Within DFT-PBEsol, Ga4Al2SbPAs4 (space group C2) (-2% biaxial strain in the (001) plane) is found to have a longest Ga bond length in the first coordination shell of 2.569 Å and an ε_zz (z normal to the (001) plane) of 1.847 %.

Within DFT-PBE, monoclinic ScInGa2N4 (space group Pm) (under uniaxial strain of +1.5% in the [100] direction) is found to have a longest Ga bond length in the first coordination shell of 2.023 Å and an average transverse strain of -0.372 %.

GaAlN2 (space group Pm) (+1.5% biaxial strain in the (100) plane) was studied in DFT-PBEsol, where its longest Ga bond length in the first coordination shell equals 2.137 Å and its ε_zz (z normal to the (100) plane) equals -0.665 %.

Within DFT-PBE, InGa3Al2N6 (space group Cm) (-2% biaxial strain in the (001) plane) is found to have a longest Ga bond length in the first coordination shell of 2.008 Å and an ε_zz (z normal to the (001) plane) of 1.489 %.

Within DFT-PBEsol, monoclinic In2GaN3 (space group Pm) (under uniaxial strain of +1.2% in the [010] direction) is found to have a longest Ga bond length in the first coordination shell of 2.019 Å and an average transverse strain of -0.361 %.

Within DFT-PBEsol, monoclinic Al2Ga2P3As (space group Pm) (under uniaxial strain of -1.6% in the [100] direction) is found to have a longest Ga bond length in the first coordination shell of 2.426 Å and an average transverse strain of 0.320 %.

Within DFT-r2SCAN, InGaSTe (space group Fmmm) (at 3 GPa) (remark: doubtful: the k-mesh, or the interpolation on it, may be too coarse) is found to have a longest Ga bond length in the first coordination shell of 3.842 Å and a change in cell volume of -9.340 %.

monoclinic In2GaAlO6 (space group Cm) (+2% (001) biaxial strain) was studied in DFT-PBE, where its longest Ga bond length in the first coordination shell equals 2.256 Å and its ε_zz (z normal to the (001) plane) equals -0.802 %.

orthorhombic ordered TiGa0.5Al0.5 (space group Pmmm) (+1% (001) biaxial strain) was studied in DFT-PBE, where its longest Ga bond length in the first coordination shell equals 2.853 Å and its ε_zz (z normal to the (001) plane) equals -0.702 %.

Within PBE+D3(BJ), monoclinic Ga3TeSe2 (space group Cm) (-2.4% (001) biaxial strain) is found to have a longest Ga bond length in the first coordination shell of 2.668 Å and an ε_zz (z normal to the (001) plane) of 0.912 %.

monoclinic In2AlGaN4 (space group Cm) (-1% (100) biaxial strain) was studied in DFT-PBEsol, where its longest Ga bond length in the first coordination shell equals 2.010 Å and its ε_zz (z normal to the (100) plane) equals 0.665 %.

orthorhombic ordered Ga0.2Al0.8P (space group Imm2) was studied in DFT-r2SCAN, where its longest Ga bond length in the first coordination shell equals 2.369 Å.

orthorhombic Ga2BP3 (space group Imm2) was studied in DFT-PBEsol, where its longest Ga bond length in the first coordination shell equals 2.349 Å.

InGa3O6 (space group Cm) (-2.4% biaxial strain in the (100) plane) was studied in DFT-PBEsol, where its longest Ga bond length in the first coordination shell equals 2.088 Å and its ε_zz (z normal to the (100) plane) equals -0.012 %.

monoclinic Cu2GaAlO4 (space group C2/m) (-1.5% (001) biaxial strain) was studied in DFT-PBE, where its longest Ga bond length in the first coordination shell equals 2.022 Å.

orthorhombic In2GaSb3 (space group Imm2) was studied in DFT-PBEsol, where its longest Ga bond length in the first coordination shell equals 2.688 Å.

InGaTe2 (space group I222) (at 4 GPa) was studied in DFT-r2SCAN, where its longest Ga bond length in the first coordination shell equals 3.470 Å and its change in cell volume equals -11.69 %.

GaAlSb2 (space group Pm) (+1.6% uniaxial strain along [010]) was studied in DFT-PBEsol, where its longest Ga bond length in the first coordination shell equals 2.673 Å and its average transverse strain equals -0.410 %.

orthorhombic CoCuGaSb (space group Pmc21) was studied in DFT-PBEsol, where its longest Ga bond length in the first coordination shell equals 2.603 Å.

orthorhombic InGaSeTe (space group Fmmm) was studied in DFT-PBE, where its longest Ga bond length in the first coordination shell equals 2.677 Å.

orthorhombic Hf2Au3Ga3 (space group Amm2) (under uniaxial strain of -0.8% in the [001] direction) was studied in DFT-PBEsol, where its longest Ga bond length in the first coordination shell equals 3.154 Å and its average transverse strain equals 0.314 %.

monoclinic Ga2AlAs2Sb (space group Cm) (under uniaxial strain of -1.5% in the [001] direction) was studied in DFT-PBE, where its longest Ga bond length in the first coordination shell equals 2.668 Å and its average transverse strain equals 0.473 %.

Within DFT-PBEsol, Rh2O3(II)-type Ga2O3 (+1.2% (001) biaxial strain) is found to have a longest Ga bond length in the first coordination shell of 2.165 Å and an ε_zz (z normal to the (001) plane) of -0.917 %.

Within DFT-PBE, InGa3Sb4 (space group Pmm2) is found to have a longest Ga bond length in the first coordination shell of 2.710 Å.

Within DFT-PBE, monoclinic YGaAlN3 (space group Cm) (under uniaxial strain of -1.5% in the [100] direction) is found to have a longest Ga bond length in the first coordination shell of 2.011 Å and an average transverse strain of 0.524 %.

orthorhombic InGa2N2Sb (space group Imm2) was studied in DFT-PBEsol, where its longest Ga bond length in the first coordination shell equals 1.925 Å.

Within DFT-PBE, monoclinic In3GaAlSb5 (space group Cm) (under uniaxial strain of +1.5% in the [100] direction) is found to have a longest Ga bond length in the first coordination shell of 2.736 Å and an average transverse strain of -0.323 %.

orthorhombic Ga2AlAs3 (space group Imm2) (under uniaxial strain of -0.8% in the [010] direction) was studied in DFT-PBE, where its longest Ga bond length in the first coordination shell equals 2.490 Å and its average transverse strain equals 0.181 %.

InGaAl2O6 (space group Cm) (+3% biaxial strain in the (010) plane) was studied in DFT-PBEsol, where its longest Ga bond length in the first coordination shell equals 1.901 Å and its ε_zz (z normal to the (010) plane) equals -1.540 %.

orthorhombic GaB7N8 (space group Imm2) (pressure: 0.5 GPa) was studied in r²SCAN+D3(BJ), where its longest Ga bond length in the first coordination shell equals 1.655 Å and its change in cell volume equals -1.377 %.

Within DFT-PBEsol, ZnGaAlO4 (space group Imma) (-0.5% biaxial strain in the (001) plane) is found to have a longest Ga bond length in the first coordination shell of 2.006 Å and an ε_zz (z normal to the (001) plane) of 0.576 %.

Within DFT-r2SCAN, In2Ga3Sb5 (space group Imm2) (-3.6% uniaxial strain along [100]) is found to have a longest Ga bond length in the first coordination shell of 2.669 Å and an average transverse strain of 0.884 %.